BCSc (P6$_{3}$/mmc) / r²SCAN / mass per unit volume: 4.20 g cm⁻³ / energy above the convex hull of competing phases: 45 meV atom⁻¹ / atomisation energy per atom: 6.60 eV/atom / N(E$_{F}$): 0.12 per eV per atom
Cs$_{2}$Pd$_{2}$RhSe$_{4}$ (Fmmm) / HSE06 / ΔE$_{f}$: -0.88 eV/atom
NaPr2RuO6 (P21/c) / r²SCAN+rVV10 (remark: 4f moments left out) / largest local moment: 1.58 Bohr magnetons / net magnetization: 0.00 T / ferromagnetic stabilization energy relative to the lowest competing magnetic order: -11 meV per magnetic atom
BaH$_{4}$Ni(111) (Cmcm), nonmagnetic calculation / r²SCAN / surface energy: 0.40 J/m²